Q: What does DFT-r2SCAN give for H_i defect in amorphous Ga-Zn oxide, cation ratio Ga:Zn = 5:1 (q = +1, hydroxyl with O–Ga = 1.90 Å and O–Zn = 1.97 Å, next O at 1.47 Å from H) (remark: a learned potential made the glass; this method's wavenumbers just missed their lab check)?
A: The O-H stretching frequency in the harmonic approximation is 2456 1/cm, the O–H bond length is 1.032 angstrom and the QB(H) is 0.64 e.

Q: What does DFT-r2SCAN give for hydrogen interstitial defect in amorphous In-Ga-Zn oxide of metal composition In:Ga:Zn = 4:2:3 (charge -1 (hydroxyl), O–In bond lengths 2.15 and 2.26 Å, H to next O 2.19 Å) (remark: a learned potential made the glass; this method's wavenumbers just missed their lab check)?
A: The O-H stretching frequency in the harmonic approximation is 3614 1/cm, the O–H bond length is 0.973 angstrom and the QB(H) is 0.59 e.

Task: estimate the DFT-r2SCAN result for H_i defect in amorphous Ga-Zn oxide, cation ratio Ga:Zn = 1:5 (charge -1, H bonded to an O whose Zn neighbours lie at 1.92, 2.03, 2.14 Å, next O at 1.78 Å from the H) (remark: a learned potential made the glass; this method's wavenumbers just missed their lab check).
Answer: O-H stretching frequency in the harmonic approximation 3155 1/cm, O–H bond length 0.993 angstrom and QB(H) 0.62 e

Task: estimate the DFT-r2SCAN result for interstitial H in amorphous In-Ga-Zn oxide (In:Ga:Zn = 2:1:1) (charge +1, as a hydroxyl whose O is bonded to Zn at 1.97 Å, Zn at 2.02 Å, In at 2.24 Å, with the next O 1.6 Å from H) (remark: a learned potential made the glass; this method's wavenumbers just missed their lab check).
Answer: O-H stretching frequency in the harmonic approximation 2882 1/cm, O–H bond length 1.006 angstrom and QB(H) 0.61 e

Task: estimate the DFT-r2SCAN result for hydrogen interstitial defect in amorphous In-Ga-Zn oxide of metal composition In:Ga:Zn = 3:1:1 (q = -1, H attached to an O that binds Zn at 1.91 Å, In at 2.15 Å and In at 2.59 Å, with the second-nearest O 1.6 Å from H) (remark: a learned potential made the glass; this method's wavenumbers just missed their lab check).
Answer: O-H stretching frequency in the harmonic approximation 2999 1/cm, O–H bond length 0.999 angstrom and QB(H) 0.61 e

Q: What does DFT-r2SCAN give for interstitial H in amorphous InGaZnO4 (charge +1, as a hydroxyl whose O is bonded to Ga at 1.86 Å, In at 2.17 Å, with the next O 1.48 Å from H) (remark: a learned potential made the glass; this method's wavenumbers just missed their lab check)?
A: The O-H stretching frequency in the harmonic approximation is 2407 1/cm, the O–H bond length is 1.035 angstrom and the QB(H) is 0.64 e.

Task: estimate the DFT-r2SCAN result for H_i defect in amorphous In-Ga oxide, cation ratio In:Ga = 1:5 (charge -1 (hydroxyl), O–Ga bond lengths 1.91 and 2.03 Å, H to next O 1.54 Å) (remark: a learned potential made the glass; this method's wavenumbers just missed their lab check).
Answer: O-H stretching frequency in the harmonic approximation 2890 1/cm, O–H bond length 1.005 angstrom and QB(H) 0.64 e

Task: estimate the DFT-r2SCAN result for H_i in amorphous Ga2O3 (charge +1, H bonded to an O whose Ga neighbours lie at 2.00, 2.00, 2.32 Å, next O at 1.57 Å from the H) (remark: a learned potential made the glass; this method's wavenumbers just missed their lab check).
Answer: O-H stretching frequency in the harmonic approximation 2893 1/cm, O–H bond length 1.006 angstrom and QB(H) 0.62 e